wurtzite Al0.67Sc0.33N doped with 8.33% B on the cation sites, biaxially strained (-1%) (0001) film, single Al28Sc16B4N48 SQS, coherent polarization reversal through the layered hexagonal phase | HSE06 on r²SCAN+rVV10 geometries | theoretical bandgap (at the transition state): 2.58 eV
orthorhombic antipolar HfO2 (space group No. 61, Pbca) containing barium on 3.12% of its cation sites and charge-balancing oxygen vacancies on 1.56% of its O sites, in-plane cell vectors of the polar phase's (001) plane scaled by -2% biaxial strain, own orientation of lowest energy, one special quasi-random Hf31BaO63 cell | HSE06 on r²SCAN+rVV10 geometries (remark: not checked against measurements) | theoretical bandgap (counting any defect levels): 5.80 eV
La-substituted Ga0.75Sc0.25N in the rocksalt structure (La cation-site fraction 2.08%), fully relaxed, single Ga35Sc12LaN48 SQS | DFT (r2SCAN) (remark: the same calculation in HSE06 missed its lab check) | theoretical bandgap (counting any defect levels): 1.61 eV
Y/Ta co-doped tetragonal ZrO2 (P42/nmc) with 6.25% Y and 6.25% Ta on the cation sites, in-plane cell vectors of the polar phase's (001) plane scaled by -2% biaxial strain, own orientation of lowest energy, one special quasi-random Zr28Y2Ta2O64 cell | HSE06 on r²SCAN+rVV10 geometries (remark: not checked against measurements) | theoretical bandgap (counting any defect levels): 5.46 eV
Sc-doped tetragonal (P42/nmc) ZrO2 with Sc on 6.25% of cation sites and compensating vacancies on 1.56% of O sites, in-plane cell vectors of the polar phase's (001) plane scaled by -3% biaxial strain, own orientation of lowest energy, one special quasi-random Zr30Sc2O63 cell | HSE06 on r²SCAN+rVV10 geometries (remark: not checked against measurements) | theoretical bandgap (counting any defect levels): 5.47 eV
(Ga, F) co-substituted perovskite CaTiO3 (1 Ga on Ti sites and 1 F on O sites per 8 formula units), most stable of the configurations tested, unstressed, P1 space group | DD-PBE0 on r²SCAN+rVV10 geometries (remark: not checked against measurements) | theoretical bandgap: 4.03 eV
180° (100) wall between ferroelectric domains of Pca21 orthorhombic Hf0.5Zr0.5O2, with the tetragonal pattern reversed and the polar layers in register, cations ordered in planes that alternate along c, at +1% biaxial strain across the polar axis | HSE06 on r²SCAN+rVV10 geometries (remark: not checked against measurements) | theoretical bandgap (of a single domain, on the supercell's k-mesh): 5.60 eV | theoretical bandgap (with the walls, on the supercell's k-mesh): 5.36 eV | valence-band edge shift with respect to the single domain: 0.22 eV | conduction band edge relative to a single domain's: -0.03 eV
monoclinic Hf0.5Zr0.5O2 (P21/c), in-plane cell vectors of the polar phase's (001) plane scaled by -3% biaxial strain, own orientation of lowest energy, one special quasi-random Hf16Zr16O64 cell | DFT (r2SCAN) (remark: not checked against measurements) | theoretical bandgap: 4.32 eV
rutile-phase TiO2 with 1 substitutional Hf on the Ti sublattice per 8-formula-unit supercell, SG C2/m, σ_ij = 0 | DFT (LDA) (remark: not checked against measurements) | theoretical bandgap: 1.94 eV
polar Pca2₁ phase of ZrO2 with 6.25 cat.% Al and compensating vacancies on 1.56% of O sites, in-plane cell vectors of the polar phase's (001) plane scaled by -1% biaxial strain, own orientation of lowest energy, one special quasi-random Zr30Al2O63 cell | DFT (r2SCAN) (remark: not checked against measurements) | theoretical bandgap (counting any defect levels): 4.09 eV
Nb/N co-doped o-HfO2 (nonpolar Pbcn, Nb on 6.25% of cation sites, N on 3.12% of anion sites), fully relaxed, single Hf30Nb2O62N2 SQS | HSE06 on r²SCAN+rVV10 geometries (remark: not checked against measurements) | theoretical bandgap (counting any defect levels): 4.87 eV
(Ca, Si) co-doped layered hexagonal AlN with 8.33% Ca and 8.33% Si on the cation sites, layers held flat, in-plane cell vectors of the wurtzite phase's (0001) plane scaled by -3% biaxial strain, one special quasi-random Al40Ca4Si4N48 cell | DFT (r2SCAN) (remark: the same calculation in HSE06 missed its lab check) | theoretical bandgap (counting any defect levels): 2.51 eV
Ce-substituted Hf0.5Zr0.5O2 (monoclinic, P21/c) with a Ce cation fraction of 6.25%, in-plane cell vectors of the polar phase's (001) plane scaled by -3% biaxial strain, own orientation of lowest energy, one special quasi-random Hf15Zr15Ce2O64 cell | DFT (LDA) (remark: not checked against measurements) | theoretical bandgap (counting any defect levels): 2.45 eV
rutile TiO2/HfO2 (100) superlattice, 3/1 cation-layer period, stress-free, P2 symmetry | DD-PBE0 on r²SCAN+rVV10 geometries (remark: not checked against measurements) | theoretical bandgap: 3.49 eV
non-polar orthorhombic (Pbcn) HfO2 with Al on 6.25% of the cation sites, compensating vacancies on 1.56% of the O sites and uncompensated vacancies on 1.56% of the O sites, stress-free, one quasi-random Hf30Al2O62 cell | DFT (r2SCAN) (remark: not checked against measurements) | theoretical bandgap (counting any defect levels): 1.96 eV
tetragonal (P42/nmc) ZrO2 with Si on 6.25% of the cation sites, clamped to the polar phase's (001) plane at -3% biaxial strain, in its own lowest orientation, one quasi-random Zr30Si2O64 cell | HSE06 on r²SCAN+rVV10 geometries (remark: not checked against measurements; the tetragonal cell is distorted, and is tetragonal only on average) | theoretical bandgap (counting any defect levels): 5.69 eV
wurtzite Al0.75Sc0.25N doped with 8.33% Ga on the cation sites, (0001) layer, -2% biaxial strain, one quasi-random Al32Sc12Ga4N48 structure, lowest polarization-inversion path found with no constraint on the path, 48 formula units | HSE06 on r²SCAN+rVV10 geometries | theoretical bandgap (at the transition state): 4.38 eV
TiO2 with a rutile-type crystal structure, (110) epilayer, biaxial strain -2%, SG Imma | DD-PBE0 on r²SCAN+rVV10 geometries (remark: not checked against measurements) | theoretical bandgap: 3.14 eV
Gd/Nb co-doped tetragonal ZrO2 (P42/nmc) with 6.25% Gd and 6.25% Nb on the cation sites, fully relaxed, single Zr28Gd2Nb2O64 SQS | hybrid DFT (HSE06) (remark: not checked against measurements; 4f levels left out) | theoretical bandgap (counting any defect levels): 4.99 eV
monolayer BN on a polar monolayer of α-In2Se3-type In2Te3, √3×√3 on 1×1 cells, rotated by 30°, the polar layer strained to fit, the polar layer's dipole towards BN, which lies on its fourfold side | HSE06 on r²SCAN+rVV10 geometries (remark: not checked against measurements) | theoretical bandgap: 1.30 eV
Ca-Hf co-doped wurtzite Al0.67Sc0.33N with 2.08% Ca and 2.08% Hf on the cation sites, fully relaxed, single Al30Sc16HfCaN48 SQS | DFT (LDA) (remark: the same calculation in HSE06 missed its lab check) | theoretical bandgap (counting any defect levels): 3.24 eV
orthorhombic antipolar Hf0.5Zr0.5O2 (space group No. 61, Pbca) containing aluminum on 6.25% of its cation sites and charge-balancing oxygen vacancies on 1.56% of its O sites, in-plane cell vectors of the polar phase's (001) plane scaled by -2% biaxial strain, own orientation of lowest energy, one special quasi-random Hf15Zr15Al2O63 cell | HSE06 on r²SCAN+rVV10 geometries (remark: not checked against measurements) | theoretical bandgap (counting any defect levels): 5.32 eV
rutile TiO2 with 1 Sr for Ti and 2 interstitial H in 8 formula units, lowest arrangement found, stress-free, space group Cm | HSE06 on r²SCAN+rVV10 geometries (remark: not checked against measurements; the rutile cell is partly reconstructed) | theoretical bandgap: 4.19 eV
4-layer MoS2 with AbA CaC BcB CbC stacking, stacking order: bottom → top, anions: uppercase | HSE06 on r²SCAN+rVV10 geometries (remark: not checked against measurements) | theoretical bandgap: 1.52 eV